First-principles data

Within r2SCAN, NaBaZr2F11 (I41/a) is found to have an E_above_hull of 0.0 meV atom⁻¹, a cohesive energy Ec of 5.62 eV atom⁻¹ and a mass density of 4.59 g cm⁻³.